Calculated properties

- Nb2VB4 (Immm, No. 71): PBEsol θ_D from elastic constants 860.1 K
- Hf2ZnN (R-3m, No. 166): HSE06 θ_D from elastic constants 380.1 K
- Ga2BP3 (Imm2): MACE-MPA-0+D3(BJ) (machine-learned potential) θ_D from elastic constants 433.1 K
- K2PdSe2 (Cmc21): PBEsol θ_D from elastic constants 184.1 K